| compound | case | method | remark | result |
|---|---|---|---|---|
| the aqueous equilibrium [Ti(OH)4(H2O)2] + C3H7NO2 ⇌ [Ti(C3H6NO2)(OH)3(H2O)] + 2 H2O | ligand, in any protonation state: β-alaninate | DLPNO-CCSD(T)/CBS//B3LYP-D4 plus ωB97M-V/SMD solvation with no outer waters | not checked against measurements, and ωB97M-V/SMD's mean absolute error on binding constants is 8.1 log units | log10(K_eq) at T = 25 °C 6.7 |
| [TiO(OH)₄]²⁻ + H₃PO₄ ⇌ [Ti(PO₄)(OH)₃(H₂O)]²⁻ + H₂O in water | ligand, in any protonation state: phosphate | DLPNO-CCSD(T)/CBS//B3LYP-D4 plus ωB97M-V/SMD solvation with no outer waters | not checked against measurements, and ωB97M-V/SMD's mean absolute error on binding constants is 8.1 log units | log10(K_eq) at T = 25 °C 18.3 |
| reaction of [MoO₃(OH)]⁻ with H₄SiO₄ in water to give [MoO₃(H₃SiO₄)]⁻ and H₂O | ligand, in any protonation state: silicate | ωB97M-V/SMD//B3LYP-D4 with 12 explicit outer waters | not checked against measurements, and ωB97M-V/SMD's mean absolute error on binding constants is 1.8 log units | log10(K_eq) at T = 25 °C 1.2; ΔG° of reaction at 25 °C -6.8 kJ/mol |
| aqueous-phase association [Sb(OH)₃] + HF ⇌ [SbF(OH)₂(H₂O)] | - | r2SCAN-D4/SMD//B3LYP-D4 with no outer waters | not checked against measurements, and ωB97M-V/SMD's mean absolute error on binding constants is 8.1 log units | log10(K_eq) at T = 25 °C 5.7 |